{"compound": "H-covered InP(001), 2×2 reconstructed", "system": "reaction Al(CH3)3(g) + H* → Al(CH3)2* + CH4(g) (exchange with a surface group; the molecule's C atom bonds to the surface group's H atom, and the rest of the molecule stays on the surface) at a surface P atom, one hydrogen bonded to each dimer, in-plane cell area 1.39 nm²", "method": "rev-vdW-DF2//r2SCAN+rVV10", "remark": "not checked against measurements", "activation barrier (from the adsorbed state) [eV]": 0.83, "transition-state energy (relative to the separated reactants) [eV]": -0.14, "reverse barrier (from the adsorbed products) [eV]": 0.96}
{"compound": "otherwise H-covered Si(001)-2×1, strained by +3.0% in its plane", "system": "reaction Cl* + H* → HCl(g) (recombinative desorption) at neighbouring atoms of two dimers in one row (Si-Cl and Si-H), 2.51 nm² cell", "method": "RPBE//r2SCAN+rVV10", "remark": "r2SCAN+rVV10 missed its lab check on barriers", "activation barrier [eV]": 2.70, "reverse barrier (from the adsorbed products) [eV]": -0.12, "overall barrier (largest rise from any state to a later one, desorption included) [eV]": 2.82}
{"compound": "a free-standing (100) film of 8 cation layers cut from tetragonal (P42/nmc) HfO2", "system": "indexed on a 3.6 × 3.6 × 5.2 Å cell, with 1 × (O replaced by NH) on each face per 37 Å² cell", "method": "r2SCAN on r2SCAN+rVV10 geometries", "remark": "not checked against measurements", "energy of the crystal that it was cut from relative to the bulk monoclinic (P21/c) phase [meV per cation]": 147.5}
{"compound": "amorphous mixed oxide of indium, gallium and zinc in the atomic proportions 5:1:3", "system": "Zn atom (bonded to 4 O; 3.83 Å from the defect) at an O vacancy (charge +2; the missing O was bonded to 2 In and 2 Zn; nearest metals Zn at 2.3 Å, In at 2.6 Å, Zn at 2.8 Å, In at 2.8 Å and Ga at 3.1 Å)", "method": "r2SCAN", "remark": "such values missed their lab check; a learned potential made the glass; includes a lasting rearrangement of the glass", "quadrupole coupling C_Q of ⁶⁷Zn [MHz]": -29.6, "field-gradient asymmetry η": 0.23}